DFT results

Calculations on an In atom (neighbours O at 2.06, 2.13, 2.28, 2.32 and 2.48 Å; H at 1.80 Å; nearest metal Ga at 3.01 Å; 1.8 Å from the defect) at interstitial H (charge -1; as H on metal; nearest metals In at 1.8 Å, Zn at 2.7 Å, Zn at 2.7 Å, Ga at 2.9 Å and Ga at 3.3 Å) in low-density amorphous InGaZnO4 (5.24 g/cm³) with r2SCAN ΔSCF (remark: not checked against measurements; a learned potential made the glass; usually not the lowest form at this charge; without the cell's charged background, about 0.2 eV higher per unit of positive charge) yield an In 3d chemical shift in binding energy, referenced to the average of all In sites in the defect-free film of -0.42 eV.